Computed values

amorphous InGaZnO4, Ga atom (neighbours O at 1.91, 1.93, 1.96 and 2.17 Å; H at 1.67 Å; nearest metal Ga at 3.10 Å; 1.67 Å from the defect) at an O vacancy holding one H (charge +1; as H on metal; the missing O was bonded to 1 In, 1 Ga and 1 Zn; nearest metals Ga at 2.0 Å, In at 2.3 Å, Zn at 2.5 Å, Ga at 2.8 Å and Ga at 3.2 Å) | HSE06 on r2SCAN geometries (remark: such values missed their lab check; a learned potential made the glass) | NQCC C_Q for Ga-71: -21.7 MHz | electric field gradient asymmetry parameter: 0.21